Crystal & Space group & Method & Real part ε$_{1}$ of the complex permittivity for 633 nm light & Imaginary relative permittivity (2nk) at 633 nm \\
\hline
Ga$_{3}$Zn$_{6}$La$_{2}$ & P$\bar{6}$2m & r2SCAN & 0.72 & 26 \\
HfPtZn2 & Cmcm & r2SCAN & -6.1 & 22 \\
Ir$_{6}$TaSc & P4/mmm & r2SCAN & 8.9 & 22 \\
InRu$_{2}$Nb$_{2}$ & Cmcm & r2SCAN & 16 & 34 \\
Ga$_{2}$IrHf$_{6}$ & P$\bar{6}$2m & r2SCAN & 2.9 & 17 \\
VMnRh2 & P4/mmm & r2SCAN & 3.4 & 33 \\
BiSr$_{4}$P$_{2}$ & I$\bar{4}$2d & r2SCAN+rVV10 & 6.0 & 0.24 \\
Ti$_{5}$HfN$_{4}$ & C2/m & r2SCAN & -2.6 & 19 \\